[DFT-r2SCAN] substitutional Ti at the Rh site of the Σ5 (310)[001] symmetric tilt grain boundary in CsCl-type RhAl, one segregated atom for every 0.84 nm² of boundary (remark: not checked against measurements): Rice-Wang change in the work of separation per solute atom (negative if embrittling) (solute at its most stable site on either fracture surface) = -0.10 eV, change in the work of separation per area (solute at its most stable site on either fracture surface) = -0.02 J/m², free-surface segregation energy from a substitutional site in bulk RhAl (negative if bound) (solute at its most stable site on either fracture surface) = -1.57 eV
[DFT-r2SCAN] Cu-site S at the symmetric tilt grain boundary with (101) boundary plane and [010] tilt axis in θ-CuAl2, one segregated atom for every 0.92 nm² of boundary (remark: not checked against measurements; a lower structure of the clean boundary exists): Rice-Wang change in the work of separation per solute atom (negative if embrittling) (solute left where the cleavage finds it) = -1.52 eV, change in the work of separation per area (solute left where the cleavage finds it) = -0.26 J/m², free-surface segregation energy from a substitutional site in bulk CuAl2 (negative if bound) (solute left where the cleavage finds it) = -2.07 eV
[RPBE] interstitial F at the Σ5 (310)[001] symmetric tilt grain boundary in fluorite CoSi2, one segregated atom for every 0.89 nm² of boundary (remark: not checked against measurements; the fracture surfaces are metastable; the host has moments that may be an artifact): Rice-Wang change in the work of separation per solute atom (negative if embrittling) (solute left where the cleavage finds it) = -2.35 eV
[DFT-PBEsol] Mg at the Σ9 (114)[1-10] symmetric tilt grain boundary in bcc Mo, one solute atom per 0.84 nm² (remark: only its sign in r2SCAN was checked against measurements): Rice-Wang change in the work of separation per solute atom (negative if embrittling) (solute left where the cleavage finds it) = -0.85 eV
[DFT-r2SCAN] interstitial O at the (101) twin boundary in C54 TiSi2, areal solute density 1/0.80 nm⁻², indices referred to a cell with a < b < c (remark: not checked against measurements; the host has moments that may be an artifact): Rice-Wang change in the work of separation per solute atom (negative if embrittling) (solute at its most stable site on either fracture surface) = -2.83 eV, change in the work of separation per area (solute at its most stable site on either fracture surface) = -0.56 J/m², free-surface segregation energy from an interstitial site in bulk TiSi2 (negative if bound) (solute at its most stable site on either fracture surface) = -3.29 eV
[RPBE] Sn at the Mo(110)/β-Si3N4(0001) coincidence interface, Γ = 1/1.05 atoms/nm², 15:2 interface supercell, twisted by 19.5°, Si3N4 lattice strained 3.6% and 1.5% (remark: the same calculation in r2SCAN missed its lab check; an idealized interface, with no sites tried inside the Si3N4; the fracture surfaces are metastable; includes a transfer of charge that parted faces wouldn't have): Rice-Wang change in the work of separation per solute atom (negative if embrittling) (solute on the Si3N4 fracture surface) = -0.42 eV
[DFT-PBEsol] Al segregated at the Σ9 (221)[1-10] symmetric tilt grain boundary in fcc Rh, one segregated atom for every 0.87 nm² of boundary (remark: only its sign in r2SCAN was checked against measurements): Rice-Wang change in the work of separation per solute atom (negative if embrittling) (solute at its most stable site on either fracture surface) = -0.44 eV
[DFT-r2SCAN] nitrogen in fcc copper at the (111)/(-1-15)[1-10] asymmetric tilt boundary (Σ = 9), one segregated atom for every 1.00 nm² of boundary (remark: only its sign was checked against measurements): Rice-Wang change in the work of separation per solute atom (negative if embrittling) (solute at its most stable site on either fracture surface) = -1.08 eV, change in the work of separation per area (solute at its most stable site on either fracture surface) = -0.17 J/m²
[RPBE] Ru-site Cu at the [1-10] symmetric tilt Σ3 (112) grain boundary in CsCl-type RuAl, one segregated atom for every 0.87 nm² of boundary (remark: not checked against measurements): Rice-Wang change in the work of separation per solute atom (negative if embrittling) (solute at its most stable site on either fracture surface) = -0.86 eV
[DFT-r2SCAN] interstitial C at the coincidence interface of B20 CoSi(001) with bcc Ta(110), solute coverage 1 atom per 1.15 nm², 6:15 coincidence cell, 1° rotation, Ta strained 2.7% and -3.2% (remark: this method missed its lab check; an idealized interface, with no sites tried inside the Ta; the host has moments that may be an artifact; the interface was relaxed in a higher electronic state; the conductor would break within itself first): Rice-Wang change in the work of separation per solute atom (negative if embrittling) (solute on the CoSi fracture surface) = 2.40 eV, change in the work of separation per area (solute on the CoSi fracture surface) = 0.33 J/m²
[RPBE] Cu(111)/Si-terminated 3C-SiC(111) coincidence interface containing S, Γ = 1/0.72 atoms/nm², 13:9 interface supercell, twisted by 13.9°, SiC lattice strained -1.4% and -1.4% (remark: the same calculation in r2SCAN missed its lab check; an idealized interface, with no sites tried inside the SiC; the conductor would break within itself first; includes a transfer of charge that parted faces wouldn't have): Rice-Wang change in the work of separation per solute atom (negative if embrittling) (solute on the SiC fracture surface) = -2.13 eV
[RPBE] Ta at the Rh(111)/α-quartz SiO2(0001) coincidence interface with O-terminated SiO2, Γ = 1/0.81 atoms/nm², 13:4 interface supercell, twisted by 13.9°, SiO2 lattice strained -1.5% and -1.5% (remark: the same calculation in r2SCAN missed its lab check; an idealized interface, with no sites tried inside the SiO2; the fracture surfaces are metastable; the bare oxygen-rich face may have a lower form): Rice-Wang change in the work of separation per solute atom (negative if embrittling) (solute on the Rh fracture surface) = 1.68 eV
[RPBE] interstitial C at the metastable form of the coincidence interface of RuAl(110) with O-terminated α-quartz SiO2(0001), Γ = 1/1.26 atoms/nm², 10:6 interface supercell, twisted by 0°, SiO2 lattice strained 1.1% and -1% (remark: the same calculation in r2SCAN missed its lab check; an idealized interface, with no sites tried inside the SiO2; the partner has distorted; the clean interface may be only metastable; the host has moments that may be an artifact; the interface was relaxed in a higher electronic state; the conductor would break within itself first; the fracture surfaces are metastable; the bare oxygen-rich face may have a lower form): Rice-Wang change in the work of separation per solute atom (negative if embrittling) (solute on the RuAl fracture surface) = -0.26 eV
[DFT-PBEsol] Ti at the coincidence interface of Cu(111) with N-terminated TiN(111), one solute atom per 0.66 nm², matched at 4:3 surface cells, rotated by 30°, TiN strained by -2.4% and -2.4% (remark: the same calculation in r2SCAN missed its lab check; an idealized interface, with no sites tried inside the TiN; the two sides sheared, so it depends on the coverage): Rice-Wang change in the work of separation per solute atom (negative if embrittling) (solute on the TiN fracture surface) = -1.81 eV
[RPBE] C interstitial at the coincidence-site-lattice interface between RuAl(110) and N-terminated TiN(111), Γ = 1/1.64 atoms/nm², 13:21 interface supercell, twisted by 11.3°, TiN lattice strained 1.7% and -1.2% (remark: the same calculation in r2SCAN missed its lab check; an idealized interface, with no sites tried inside the TiN): Rice-Wang change in the work of separation per solute atom (negative if embrittling) (solute on the RuAl fracture surface) = -0.77 eV
[DFT-PBEsol] O at the (10-12)[1-210] symmetric tilt grain boundary in hcp Ti, one solute atom per 0.81 nm² (remark: only its sign in r2SCAN was checked against measurements; the host has moments that may be an artifact): Rice-Wang change in the work of separation per solute atom (negative if embrittling) (solute at its most stable site on either fracture surface) = -0.07 eV
[DFT-PBEsol] Nb solute at the (10-11)[1-210] symmetrical tilt grain boundary in hcp Ru, one segregated atom for every 0.66 nm² of boundary (remark: only its sign in r2SCAN was checked against measurements): Rice-Wang change in the work of separation per solute atom (negative if embrittling) (solute at its most stable site on either fracture surface) = -0.10 eV
[DFT-r2SCAN] F in an interstitial site at the commensurate RuAl(110)/3C-SiC(111) interface with Si termination on the SiC side, Γ = 1/1.64 atoms/nm², 13:20 interface supercell, twisted by 16.1°, SiC lattice strained 0.8% and -1.3% (remark: this method missed its lab check; an idealized interface, with no sites tried inside the SiC; the host has moments that may be an artifact): Rice-Wang change in the work of separation per solute atom (negative if embrittling) (solute on the RuAl fracture surface) = -1.30 eV, change in the work of separation per area (solute on the RuAl fracture surface) = -0.13 J/m²
[DFT-PBEsol] P substituting for Al at the Σ7 (321)[-111] symmetric tilt grain boundary in CsCl-type NiAl, one solute atom per 0.92 nm² (remark: not checked against measurements): Rice-Wang change in the work of separation per solute atom (negative if embrittling) (solute at its most stable site on either fracture surface) = -0.59 eV
[RPBE] Al on the Ni site at the (101) twin boundary in MnP-type NiSi, one segregated atom for every 1.01 nm² of boundary (remark: not checked against measurements; the fracture surfaces are metastable): Rice-Wang change in the work of separation per solute atom (negative if embrittling) (solute left where the cleavage finds it) = -0.34 eV
[DFT-r2SCAN] nitrogen at the coincidence interface joining Ir(111) to bcc Ta(110), solute coverage 1 atom per 0.77 nm², 6:5 coincidence cell, 19.5° rotation, Ta strained 0.8% and -1.3% (remark: this method missed its lab check; an idealized interface, with no sites tried inside the Ta; the conductor would break within itself first): Rice-Wang change in the work of separation per solute atom (negative if embrittling) (solute on the Ta fracture surface) = -1.19 eV, change in the work of separation per area (solute on the Ta fracture surface) = -0.25 J/m²
[DFT-r2SCAN] interstitial H at the coincidence interface of Al-terminated θ-CuAl2(001) with O-terminated α-quartz SiO2(0001), one solute atom per 1.08 nm², matched at 3:5 surface cells, rotated by 15°, SiO2 strained by 3.5% and -0.4% (remark: this method missed its lab check; an idealized interface, with no sites tried inside the SiO2; the partner has distorted; the conductor would break within itself first; the fracture surfaces are metastable; the bare oxygen-rich face may have a lower form): Rice-Wang change in the work of separation per solute atom (negative if embrittling) (solute on the CuAl2 fracture surface) = 0.22 eV, change in the work of separation per area (solute on the CuAl2 fracture surface) = 0.03 J/m²
[DFT-PBEsol] H_i at the Σ3 (112)[1-10] STGB in CsCl-type IrAl, one segregated atom for every 0.88 nm² of boundary (remark: not checked against measurements): Rice-Wang change in the work of separation per solute atom (negative if embrittling) (solute left where the cleavage finds it) = -1.18 eV
[RPBE] C substituting for Si at the coincidence interface of tetragonal MoSi2(110) with Ti-terminated TiN(111), one solute atom per 0.71 nm², matched at 4:9 surface cells, rotated by 0.1°, TiN strained by 0.9% and 0.6% (remark: the same calculation in r2SCAN missed its lab check; an idealized interface, with no sites tried inside the TiN; the conductor would break within itself first): Rice-Wang change in the work of separation per solute atom (negative if embrittling) (solute on the TiN fracture surface) = -0.80 eV